Computed values

At the AFQMC level, CsAgH4N2 in Pm, monoclinic shows a cohesive energy of 2.899 eV/atom. According to AFQMC, Li2SrO2 in P-3m1, trigonal has a cohesive energy of 4.437 eV/atom. According to AFQMC, BaSrO4 in Cmmm, orthorhombic has a cohesive energy of 4.511 eV/atom. At the AFQMC level, Ca2SCl2 in P-3m1 shows a cohesive energy of 4.495 eV/atom. According to AFQMC, KBiSSe in R3m, rhombohedral has a cohesive energy of 3.176 eV/atom. According to AFQMC, wurtzite cadmium selenide in P63mc, hexagonal has a cohesive energy of 2.614 eV/atom. Experiment gives it a cohesive energy of 484 kJ/mol (heats of formation). At the AFQMC level, MgB2SeS3 in Cm shows a cohesive energy of 4.303 eV/atom. According to AFQMC, Zn2GeO4 in I-42m has a cohesive energy of 4.304 eV/atom.